Ce on Zr's site in ZrO2 in P42/nmc was studied in DD-RSH-CAM, where its r$_{min}$(Ce–O), charge state q = +2 equals 2.15 Å, its Ce dopant offset from the lattice site at q = +2 equals 0.07 Å, its r$_{min}$(Ce–O), charge state q = 0 equals 2.19 Å, its Ce dopant offset from the lattice site at q = 0 equals 0.00 Å, its r$_{min}$(Ce–O), charge state q = -1 equals 2.31 Å and its Ce dopant offset from the lattice site at q = -1 equals 0.00 Å.
Within DFT-HSE06, a Ce$_{Ga}$ center in monoclinic gallium(III) oxide (on the 4i site with 6 O neighbours at a mean 2.00 Å) is found to have a r$_{min}$(Ce–O), charge state q = +1 of 2.13 Å, a Ce dopant offset from the lattice site at q = +1 of 0.20 Å, a r$_{min}$(Ce–O), charge state q = 0 of 2.22 Å and a Ce dopant offset from the lattice site at q = 0 of 0.25 Å.
Ce on Li's site in ferroelectric LiNbO3 in R3c was studied in DFT-r2SCAN (remark: this charge state isn't settled), where its r$_{min}$(Ce–O), charge state q = +3 equals 2.15 Å, its Ce dopant offset from the lattice site at q = +3 equals 0.44 Å, its r$_{min}$(Ce–O), charge state q = +2 equals 2.23 Å, its Ce dopant offset from the lattice site at q = +2 equals 0.57 Å, its r$_{min}$(Ce–O), charge state q = +1 equals 2.20 Å and its Ce dopant offset from the lattice site at q = +1 equals 0.67 Å.
Within DD-RSH-CAM, a Ce$_{Hf}$ center in monoclinic hafnia in P2$_1$/c (remark: this charge state isn't settled) is found to have a r$_{min}$(Ce–O), charge state q = +2 of 2.11 Å, a Ce dopant offset from the lattice site at q = +2 of 0.21 Å, a r$_{min}$(Ce–O), charge state q = 0 of 2.13 Å, a Ce dopant offset from the lattice site at q = 0 of 0.05 Å, a r$_{min}$(Ce–O), charge state q = -1 of 2.21 Å and a Ce dopant offset from the lattice site at q = -1 of 0.10 Å.